Simulation summary

## AlBPSb in P3m1, #156, P = 6 GPa
PBEsol+D3(BJ) results
hole mass (harmonic mean over directions): 0.297 m_e